Q: What does rev-vdW-DF2 give for Ir(hfac)(CO)2 adsorbed on Ir(111) precovered with 5.0 O per nm² (1.61 nm² cell, hfac: hexafluoroacetylacetonate)?
A: The shortest Ir-Ir bond length at the adsorbate/surface interface is 2.59 Å, the minimum adsorbate–surface C–Ir distance is 1.97 Å, the r_max(Ir–C), adsorbate-internal bonds is 2.06 Å, the r_max(C–O), adsorbate-internal bonds is 1.28 Å, the d(Ir–O) in the adsorbate is 2.05 Å and the r_max(C–C), adsorbate-internal bonds is 1.55 Å.